Calculated properties

formula & system & functional & remark & TS Ru···F distance (bond cleavage) [Å] & imaginary frequency of the transition state (magnitude, rigid slab) [cm-1] & net Bader charge of the adsorbate at the transition state [e] & zero-point energy contribution to the forward activation barrier [eV] \\
\hline
RuOF(a) → RuO(a) + F(a) on the Ru(0001) surface with a preadsorbed oxygen density of 7.9 atoms/nm² & 1.02 nm² surface supercell & rev-vdW-DF2 & the barrier may be too high, as the path starts above the reactants' lowest state & 2.72 & 75 & -0.32 & -0.03 \\